We ran r²SCAN on KNaGdTaO5 (P4/nmm) and found that its K 3p electron count per atom (filled states) is 6.0, its occupied K 3p band center relative to the valence band maximum is -13.06 eV, its Gd 5d electron count per atom (filled states) is 1.1, its occupied Gd 5d band center relative to the valence band maximum is -3.05 eV, its Gd 4f electron count per atom (filled states) is 7.1 and its occupied Gd 4f band center relative to the valence band maximum is -2.73 eV.
When Ag4BaGe2 (No. 65) is calculated with r²SCAN, the Ba 5p electron count per atom (filled states) is 6.0, the barycentre of the filled part of the Ba 5p band referenced to the Fermi energy is -13.45 eV, the Ag 4d electron count per atom (filled states) is 9.8, the barycentre of the filled part of the Ag 4d band referenced to the Fermi energy is -4.88 eV, the Ge 4s electron count per atom (filled states) is 1.6 and the barycentre of the filled part of the Ge 4s band referenced to the Fermi energy is -8.46 eV.
We ran r²SCAN on ordered Zr0.5Ti0.5Ga (No. 123) and found that its Zr 4d electron count per atom (filled states) is 3.3, its barycentre of the filled part of the Zr 4d band referenced to the Fermi energy is -2.11 eV, its Ti 3d electron count per atom (filled states) is 2.8, its barycentre of the filled part of the Ti 3d band referenced to the Fermi energy is -1.54 eV, its Ga 4s electron count per atom (filled states) is 1.1 and its barycentre of the filled part of the Ga 4s band referenced to the Fermi energy is -6.88 eV.
When LaSe2F (Pm) is calculated with r²SCAN+rVV10, the F 2p electron count per atom (filled states) is 5.4 and the occupied F 2p band center relative to the valence band maximum is -5.96 eV.
We ran r²SCAN on In3RuSc6 (No. 11) and found that its Sc 3d electron count per atom (filled states) is 1.8, its barycentre of the filled part of the Sc 3d band referenced to the Fermi energy is -1.54 eV, its Ru 4d electron count per atom (filled states) is 7.5, its barycentre of the filled part of the Ru 4d band referenced to the Fermi energy is -2.27 eV, its In 5s electron count per atom (filled states) is 1.2 and its barycentre of the filled part of the In 5s band referenced to the Fermi energy is -5.95 eV.
We ran r²SCAN on Ba3Ca3Ag4 (Amm2) and found that its Ba 5p electron count per atom (filled states) is 6.0, its barycentre of the filled part of the Ba 5p band referenced to the Fermi energy is -14.29 eV, its Ag 4d electron count per atom (filled states) is 9.9 and its barycentre of the filled part of the Ag 4d band referenced to the Fermi energy is -4.99 eV.
When ThSb2 (P4/nmm) is calculated with r²SCAN+rVV10, the Th 6d electron count per atom (filled states) is 2.7, the Th 5f electron count per atom (filled states) is 0.5, the barycentre of the filled part of the Th 5f band referenced to the Fermi energy is -1.27 eV, the Sb 5s electron count per atom (filled states) is 1.6, the barycentre of the filled part of the Sb 5s band referenced to the Fermi energy is -8.96 eV and the Sb 5p electron count per atom (filled states) is 3.4.
When TaTi3N (No. 12) is calculated with r²SCAN, the Ti 3d electron count per atom (filled states) is 2.8, the barycentre of the filled part of the Ti 3d band referenced to the Fermi energy is -1.84 eV, the Ta 5d electron count per atom (filled states) is 4.1, the barycentre of the filled part of the Ta 5d band referenced to the Fermi energy is -1.87 eV, the N 2p electron count per atom (filled states) is 4.2 and the barycentre of the filled part of the N 2p band referenced to the Fermi energy is -5.40 eV.
When ZnIrRhSc (No. 216) is calculated with r²SCAN, the Sc 3d electron count per atom (filled states) is 1.9, the barycentre of the filled part of the Sc 3d band referenced to the Fermi energy is -2.53 eV, the Rh 4d electron count per atom (filled states) is 8.5, the barycentre of the filled part of the Rh 4d band referenced to the Fermi energy is -2.17 eV, the Ir 5d electron count per atom (filled states) is 8.3 and the barycentre of the filled part of the Ir 5d band referenced to the Fermi energy is -2.26 eV.
We ran r²SCAN+rVV10 on Ti3InSe6 (No. 148) and found that its In 5s electron count per atom (filled states) is 1.8, its barycentre of the filled part of the In 5s band referenced to the Fermi energy is -3.54 eV, its In 5p electron count per atom (filled states) is 1.0, its Ti 3d electron count per atom (filled states) is 2.7, its barycentre of the filled part of the Ti 3d band referenced to the Fermi energy is -3.03 eV and its Se 4p electron count per atom (filled states) is 4.5.
When WZr10Sb5 (No. 97) is calculated with r²SCAN, the Sb 5p electron count per atom (filled states) is 3.6 and the barycentre of the filled part of the Sb 5p band referenced to the Fermi energy is -3.70 eV.
When LaY2Si4 (Immm) is calculated with r²SCAN, the La 5d electron count per atom (filled states) is 2.3, the barycentre of the filled part of the La 5d band referenced to the Fermi energy is -2.62 eV, the La 4f electron count per atom (filled states) is 0.2, the barycentre of the filled part of the La 4f band referenced to the Fermi energy is -1.68 eV, the Y 4d electron count per atom (filled states) is 2.2 and the barycentre of the filled part of the Y 4d band referenced to the Fermi energy is -2.12 eV.